Calculated properties

r2SCAN meta-GGA predicts that an O atom (bonded to 2 In and 1 Ga; to 3 Ga without the defect; 2.49 Å from the defect) at an O vacancy with one H 2.1 Å away (charge -1; as H on metal; the missing O was bonded to 3 Ga; the metals nearest to the vacant site are Ga at 1.7 Å, In at 1.7 Å, Ga at 2.7 Å, Ga at 3.3 Å and Ga at 3.4 Å) in a-In-Ga-O (cation ratio In:Ga = 1:1) (remark: not checked against measurements; a learned potential made the glass; metals trap two of the electrons, and in HSE06 such forms are almost never as stable as charge +1; includes a lasting rearrangement of the glass; without the cell's charged background, about 0.2 eV higher per unit of positive charge; with the core hole its sign may differ) has an initial-state contribution to the O 1s binding energy shift from the average over O atoms in the defect-free film of -0.50 eV and an O 1s BE shift (initial state only, same atom, defective minus pristine) of -0.66 eV.

r²SCAN+rVV10 gives a short-circuited Pt(111)/Hf$_{0.5}$Zr$_{0.5}$O$_2$(111)/Pt(111) capacitor with the film in the ferroelectric Pca2_1 phase (6 cation planes thick, ordered alloy, fcc Pt strained to fit the film, abrupt single-domain model, polarization counted from cubic fluorite, with 1/2 H added for each outermost cation at its top interface, polarized toward the top interface, at the interface that the polarization points toward) (remark: not checked against measurements; an electrode reconstructed) an interfacial separation (outermost film cations to first electrode plane) of 2.84 angstrom, an out-of-plane buckling of the electrode's atomic layer adjacent to the film of 0.43 angstrom, an areal Bader charge density of the nearer half of the electrode of -2.52 e/nm², a mean H Bader charge (outermost H sites of the film) of 0.27 e, a mean O Bader charge (outermost O sites of the film) of -1.27 e and a maximum height of the film's H atoms above its outermost cation plane of 1.89 angstrom.

PBE0-D3(BJ)/SMD//B3LYP-D4 with no outer waters and a literature proton hydration energy gives the aqueous equilibrium [Cr(SO4)(H2O)5]⁺ ⇌ [Cr(SO4)(OH)(H2O)4] + H⁺ (ligand, in any protonation state: sulfate) (remark: the same calculation in ωB97M-V/SMD missed its lab check; the method's mean absolute error on like measurements is 4.1 log units) an acidity constant pK_a at 25 °C of 1.4.

r2SCAN meta-GGA gives cleavage along a (111) plane doped with Ru at Cu sites in copper (space group Fm-3m, #225) (9.04 Ru per nm² or 1 per 2 primitive cells of the plane, neutral cell, cut between atomic planes 2.06 Å apart) (remark: not checked against measurements) a change in work of separation per Ru solute atom vs. the undoped crystal, without surface relaxation of 0.23 eV, a theoretical cohesive strength for rigid-block separation of 25.2 GPa and a change in peak cohesive stress (σ$_{max}$ − σ$_{max}$,pure)/σ$_{max}$,pure of 13.2 %.

optB88-vdW//rev-vdW-DF2 gives IrCl(CO)3 adsorbed on Ir(111) precovered with 21.3 B per nm² (1.03 nm² cell) (remark: the same calculation in rev-vdW-DF2 missed its lab check on clean surfaces; the surface itself rearranges; an adsorbed state may be short-lived; the search may have missed a lower arrangement of the layer) an adsorption energy ΔE$_{ads}$ (exothermic negative) of -2.30 eV.

harmonic transition-state theory on RPBE//rev-vdW-DF2 predicts that SiH$_3$N(CH$_3$)$_2$* dissociation to SiH$_2$N(CH$_3$)$_2$* and H* on CH$_3$CH(CH$_3$)O-precovered (4.4 nm⁻²), Si-terminated C54-TiSi$_2$(111) (1.36 nm² cell) (remark: the layer has a lower arrangement that the search missed; the surface itself rearranges; counts from the reactant's rearranged layer; the top may be too high, as its layer is in a higher form than the reactant's; the search may have missed a lower arrangement of the layer; may be too fast, as any rise to the separated fragments isn't counted) has a log10 of the reactive sticking coefficient at 300 °C, neglecting site blocking by the layer of -32.9.

r²SCAN on r²SCAN+rVV10 geometries gives a C atom (in C8H20N2OTa; bonded to 2 H, N and C; one of 2 alike) of the adsorbed product of the step O-Ta(NtBu)(NEt2)2* + H2O → O-Ta(NtBu)(NEt2)(OH)* + HNEt2 (earlier: Ta(NtBu)(NEt2)3 binds at O-H and loses NEt2 as HNEt2) on hydroxylated monoclinic HfO$_2$(-111) surface (2.3 terminal OH/nm², 2.3 bridging OH/nm²) (coverage 0.76 per nm²) (remark: the product may have lower forms) a net Bader charge of the carbon atom in the ground state of 0.39 e, a final-state partial charge on C from Bader analysis, including the charge of the core hole of -0.73 e, a core-hole-induced increase in the adsorbate's Bader electron count (overestimates CT) of 0.16 and a CLS_max − CLS_min for C 1s over like atoms (initial state) of 0.24 eV.

r2SCAN meta-GGA gives S on As's site next to interstitial H in CuAu-I ordered InGaAs2 (space group P-4m2) (In and Ga in alternate (001) planes (the real alloy is mostly random), charge 0, Cs symmetry, local vibrational mode: the 5th highest of 5) (remark: may lie within the host's longitudinal optical band) a mode frequency (harmonic) of 283 cm-1 and a harmonic frequency with ³⁴S substituted for the defect's ³²S of 276 cm-1.

r²SCAN with semicore states predicts that an O atom (bonded to 1 In and 3 Zn at 1.95 to 2.12 Å) (the higher in coupling of 2 such) in amorphous In-Zn oxide (In:Zn = 1:3) (defect-free, quenched sample 6) (remark: such values missed their lab check; a learned potential made the glass) has a nuclear quadrupole coupling constant C_Q of ¹⁷O of 3.07 MHz.

HSE06 (partly with r²SCAN force constants) + T-matrix and Boltzmann transport predicts that a Ta$_\text{In}$ center in indium nitride (charge +2, no free-carrier scattering, 1e20 defects/cm³, 300 K, relaxation-time approximation) (remark: the same calculation in r2SCAN missed its lab check on dopants that give free carriers; the defect's scattering is probably a little low; from a small supercell, whose images affect the defect strongly) has a phonon frequency at 50% thermal conductivity accumulation of 1.8 THz and a mean free path below which phonons carry 50% of the heat of 350 nm.

r²SCAN+rVV10//rev-vdW-DF2 gives the reaction CoCl* → Co* + Cl* on the Co/Si-terminated CoSi$_2$(110) surface (remark: the same calculation in rev-vdW-DF2 missed its lab check) a transition-state energy relative to the adsorbed reactant of 0.11 eV.

r²SCAN on r²SCAN+rVV10 geometries gives the reaction Si-C + CH3OH → Si-OCH3 + H-C of one molecule with one Si-C bond in OSG network (SiCOH) of composition Si$_{32}$C$_{16}$O$_{48}$H$_{32}$ whose bridging units are 25% CH$_2$ (at one 1.88 Å bond picked as typical, with the attacked Si bonded to 2 O and 2 C, and the leaving C to 2 H and 2 Si at angles of 107°, 108° and 118° to the bond) (remark: not checked against measurements; the glass is a bond-switching model) an energy of the unreacted molecule adjacent to the bond vs. the isolated molecule and guest-free glass of -0.29 eV.